Computed values

DFT (r2SCAN) predicts that MnRh2Zn (Fm-3m) has a Mn 3d orbital occupancy per atom of 5.5, a DOS-weighted average of E − E_F over occupied Mn 3d states of -2.74 eV, a Rh 4d orbital occupancy per atom of 8.6, a DOS-weighted average of E − E_F over occupied Rh 4d states of -2.41 eV, a Zn 3d orbital occupancy per atom of 10 and a DOS-weighted average of E − E_F over occupied Zn 3d states of -6.84 eV.